Q: What does r2SCAN meta-GGA give for Sb₂O₃ [P2₁2₁2₁, No. 19]?
A: The electron effective mass is 0.69 m0.

Q: What does r2SCAN meta-GGA give for CaAg₆Ga₄ [P6̄m2, No. 187]?
A: The electron occupation of the 4d subshell per silver atom is 9.8, the E_F-referenced center of mass of the occupied Ag 4d partial DOS is -5.35 eV, the electron occupation of the 4s subshell per gallium atom is 1.4, the E_F-referenced center of mass of the occupied Ga 4s partial DOS is -6.52 eV, the electron occupation of the 4p subshell per gallium atom is 2.6 and the E_F-referenced center of mass of the occupied Ga 4p partial DOS is -3.13 eV.